When the CuGaSTe (11-20) surface (#160) (film thickness 6.0 Å) is calculated with AM05, the ionization potential is 4.8 eV.
We ran optB86b-vdW on ordered Ge₁.₅Sn₁.₅N₄ (#174) and found that its m_e* is 0.16 mₑ.